Simulation summary

Crystal & Symmetry & Case & Theory & Result \\
\hline
Ta$_{5}$C$_{4}$ & I4/m, tetragonal & NM calculation & r2SCAN & atomic volume 12 A^3/atom \\
Cu$_{15}$Cd$_{8}$TiSn$_{8}$Te$_{16}$S$_{16}$(001) slab & P1, triclinic & - & r2SCAN+rVV10 & surface energy γ 0.5 J m⁻² \\
Cu$_{2}$MoO$_{4}$ & Fddd, orthorhombic & - & HSE06 & theoretical minimum direct band gap 2.55 eV \\
Sc$_{4}$Fe$_{3}$Ga$_{16}$ & P4/mmm, tetragonal & - & r2SCAN & highest magnetic moment on any atom 1.96 μ_B; μ_0M_s 0.00 T; Fermi-level spin polarization magnitude 0.00 %; FM stabilisation energy against the most favourable competing order -75 meV per magnetic atom \\
Dy$_{4}$Se$_{7}$ & P-4m2, tetragonal & neutral selenium vacancy ($\mathrm{V_{Se}}$), Se-rich conditions & r2SCAN & formation energy E$_{f}$ -0.9 eV \\
MgTe & F-43m, cubic & - & r2SCAN, over all directions & electron effective mass m* 0.21 m_e \\
Zn$_{2}$TeSe(11-20) slab & R3m, rhombohedral & - & r2SCAN+rVV10 & EA (semi-local DFT) 4.22 eV; semi-local DFT ionization potential (IP) 5.28 eV \\
olivine LiMgAsO$_{4}$ & - & - & derived from HSE06, and from the study of self-trapping (r2SCAN, with the carrier's self-interaction removed), with any spin-orbit correction & theoretical bandgap with any SOC correction, minus the depth of the hole polaron level 3.78 eV \\